Computed values

Compound; Space group; System; Method; Remark; Result
SrCu4As2; No. 136; -; r2SCAN-L; -; electronic DOS in a window of about ±0.4 eV centered on the Fermi energy 0.239 states/eV per atom
Cu2ZnHfS4; P-42m; -; RS-DDH; -; calculated electronic band gap 2.02 eV
FeCo2Ni(11-20) slab; No. 160; 7.4 Å thick; DFT (r2SCAN); -; E_vac − EF 4.29 eV
LaScNi4; No. 216; Hf atom occupying a Sc lattice site, on 1 of 4 sublattice sites; r2SCAN+rVV10; -; electronic DOS in a window of about ±0.4 eV centered on the Fermi energy 0.649 states/eV per atom
CoIn2(101) slab; No. 140; 8.4 Å thick; hybrid DFT (HSE06); -; electronic DOS in a window of about ±0.2 eV centered on the Fermi energy 0.540 states/eV per atom
Ba2PdGe(11-20) slab; No. 160; 9.0 Å thick; vdW-DF3-opt1; doubtful: it includes the strain energy of another functional's geometry; surface energy γ 0.63 J m-2
Cd3Zn2S3Te2; No. 8; -; HISS; -; calculated min. direct gap 1.847 eV
TiSn2S2Se4; No. 12; atomically thin sheet, 2 layers thick; HSE06+D3; -; calculated min. direct gap 1.164 eV